DFT results

Formula, Space group, Case, Method, Result
indium tellurate, Cmce, -, PBEsol, mean atomic volume 12.2 Å³ per atom
Ti6CrSb2, Amm2, "ε_[001] = -2%, uniaxial", WC, density of states within about 0.2 eV of the Fermi energy 1.018 states/eV per atom